Simulation summary

r2SCAN gives intermetallic MgPd<sub>6</sub>Bi (P4/mmm, no. 123) an Eliashberg coupling constant λ of 0.29, a partial λ of the lowest three phonon branches relative to λ<sub>tot</sub> of 34 %, a superconducting T<sub>c</sub> of 0.00 K, a T<sub>c</sub>^aniso of 0.00 K, a γ (with electron-phonon mass enhancement) of 15 mJ/(K² mol of formula units) and a total DOS at the Fermi level (both spins) of 0.60 per eV per atom. r2SCAN predicts that intermetallic V<sub>3</sub>Co (Pm-3n, no. 223) has an Eliashberg coupling constant λ of 0.27, a partial λ of the lowest three phonon branches relative to λ<sub>tot</sub> of 12 %, a superconducting T<sub>c</sub> of 0.00 K, a T<sub>c</sub>^aniso of 0.00 K, a γ (with electron-phonon mass enhancement) of 5.9 mJ/(K² mol of formula units) and a total DOS at the Fermi level (both spins) of 0.49 per eV per atom.